Simulation summary

At the r²SCAN level, Cr₃GeB₄ (space group P6̄m2, no. 187) shows an E_f of -0.27 eV per atom.